DFT results

formula & space group & case & method & remark & surface energy [J/m2] \\
\hline
(101̄1) AlB₂ surface & No. 191 & 6.1 Å thick layer & r²SCAN+D3(BJ)-ATM & - & 1.97 \\
(001) O₄TiV surface & No. 51 & 9.4 Å thick layer & BEEF-vdW & doubtful: it includes the strain energy of another functional's geometry & 1.25 \\
(110) K₂NiO₂ surface & No. 139 & 11.1 Å thick layer & PBEsol+U & doubtful: it includes the strain energy of another functional's geometry & 0.21 \\
(010) Ga₅Ge surface & No. 65 & 11.9 Å thick layer & DFT (r2SCAN) & - & 0.57 \\
(100) PtRh₃ surface & No. 139 & 7.6 Å thick layer & PET-MAD-S 1.6 (machine-learned potential) & - & 2.52 \\
(0001) In₂Pd₂Sc surface & No. 164 & 16.4 Å thick layer & DFT-PBEsol & - & 1.09 \\
Ti4AuC2Sb & P-6m2 & (11-20) surface, 4.7 Å film & hybrid DFT (HSE06) & doubtful: it includes the strain energy of another functional's geometry & 1.97 \\
(001) BiSc₃Te₂ surface & No. 71 & 6.2 Å thick layer & hybrid DFT (HSE06) & doubtful: it includes the strain energy of another functional's geometry & 0.70 \\
(101̄0) B₆MoZr₂ surface & No. 191 & 4.6 Å thick layer & DFT (r2SCAN) & - & 2.79 \\
(010) CaClO₂Y surface & No. 12 & 7.9 Å thick layer & DFT-PBEsol & - & 0.79 \\
(101̄1) Ir₂PdSn₄ surface & No. 166 & 3.6 Å thick layer & r²SCAN+D3(BJ)-ATM & doubtful: it includes the strain energy of another functional's geometry & 1.11 \\
MgNi2In & P63/mmc & (10-10) surface, 3.7 Å film & DFT (LDA) & - & 2.17 \\
(001) CoF₄Rb₂ surface & No. 139 & 6.8 Å thick layer & MACE-MPA-0 (machine-learned potential) & - & 0.05 \\
(100) GaPt₈ surface & No. 139 & 8.3 Å thick layer & DFT-PBEsol & - & 2.36 \\
(112̄0) Ag₂GaSc₄Zn surface & No. 166 & 9.5 Å thick layer & SOGGA & doubtful: it includes the strain energy of another functional's geometry & 1.42 \\
Ta2NbP3 & R32 & (10-10) surface, 6.6 Å film & r²SCAN+SOC & doubtful: it includes the strain energy of another functional's geometry & 2.57 \\